compound  symmetry  method  result
RaSn2Cl6  C2/m, #12  r2SCAN+rVV10  per-atom electron population of the occupied Sn(5s) states 1.9; occupied Sn 5s band centre relative to the VBM -4.29 eV; per-atom electron population of the occupied Sn(5p) states 1.4; per-atom electron population of the occupied Cl(3p) states 5.5; occupied Cl 3p band centre relative to the VBM -2.21 eV
KTaS5  P21/c, #14  r²SCAN  per-atom electron population of the occupied K(3p) states 6.0; occupied K 3p band centre relative to the VBM -13.34 eV; per-atom electron population of the occupied Ta(5d) states 3.7; per-atom electron population of the occupied S(3p) states 4.4; occupied S 3p band centre relative to the VBM -2.99 eV
Ho3Os  Pnma, #62  r²SCAN  per-atom electron population of the occupied Ho(5d) states 2.0; holmium 5d band centre (filled states only, Fermi level at zero) -1.85 eV; per-atom electron population of the occupied Os(5d) states 7.2; osmium 5d band centre (filled states only, Fermi level at zero) -2.19 eV
CoPt15Zn4  P4/mmm  r²SCAN  per-atom electron population of the occupied Co(3d) states 7.5; cobalt 3d band centre (filled states only, Fermi level at zero) -2.94 eV; per-atom electron population of the occupied Pt(5d) states 9.0; platinum 5d band centre (filled states only, Fermi level at zero) -3.42 eV; per-atom electron population of the occupied Zn(3d) states 10; zinc 3d band centre (filled states only, Fermi level at zero) -7.14 eV
MgRh2P  Cmcm, #63  r²SCAN  per-atom electron population of the occupied Rh(4d) states 8.5; rhodium 4d band centre (filled states only, Fermi level at zero) -2.89 eV; per-atom electron population of the occupied P(3p) states 3.5; phosphorus 3p band centre (filled states only, Fermi level at zero) -5.56 eV
Ti4Ir3  P-1  r²SCAN  per-atom electron population of the occupied Ti(3d) states 2.9; titanium 3d band centre (filled states only, Fermi level at zero) -2.51 eV; per-atom electron population of the occupied Ir(5d) states 8.0; iridium 5d band centre (filled states only, Fermi level at zero) -3.86 eV
Hf2Mn  Fd-3m, #227  r²SCAN  per-atom electron population of the occupied Hf(5d) states 3.1; hafnium 5d band centre (filled states only, Fermi level at zero) -1.75 eV; per-atom electron population of the occupied Mn(3d) states 5.7; manganese 3d band centre (filled states only, Fermi level at zero) -2.49 eV
CeMn2Ge4O12  P4/nbm  r2SCAN+U  per-atom electron population of the occupied Ge(4s) states 0.6; occupied Ge 4s band centre relative to the VBM -8.69 eV; per-atom electron population of the occupied Ge(4p) states 1.0; occupied Ge 4p band centre relative to the VBM -5.61 eV; per-atom electron population of the occupied O(2p) states 5.0; occupied O 2p band centre relative to the VBM -3.89 eV
CoNi5  Amm2, #38  r²SCAN  per-atom electron population of the occupied Co(3d) states 7.7; cobalt 3d band centre (filled states only, Fermi level at zero) -3.16 eV; per-atom electron population of the occupied Ni(3d) states 8.8; nickel 3d band centre (filled states only, Fermi level at zero) -2.40 eV
HfWAl6  P4/mmm, #123  r²SCAN  per-atom electron population of the occupied Hf(5d) states 3.7; hafnium 5d band centre (filled states only, Fermi level at zero) -2.42 eV; per-atom electron population of the occupied W(5d) states 5.4; tungsten 5d band centre (filled states only, Fermi level at zero) -2.81 eV; per-atom electron population of the occupied Al(3p) states 2.1; aluminum 3p band centre (filled states only, Fermi level at zero) -4.28 eV
Ni6RhGe  C2/m, #12  r²SCAN  per-atom electron population of the occupied Ge(4p) states 3.2; germanium 4p band centre (filled states only, Fermi level at zero) -4.96 eV
C11H11N3O  P21, #4  r2SCAN+rVV10  per-atom electron population of the occupied N(2p) states 3.4; occupied N 2p band centre relative to the VBM -5.51 eV